Calculated properties

| Crystal | Space group | System | Theory | Hole effective mass (harmonic mean over directions) [m0] | Strain energy [meV per atom] | Mean in-plane stress σ∥ (positive = tensile) [GPa] |
|---|---|---|---|---|---|---|
| CsCu2I3 | Cmcm | +2.25% biaxial strain in the (010) plane, other dimensions held | GGA-PBEsol | 1.217 | 3.933 | 0.813 |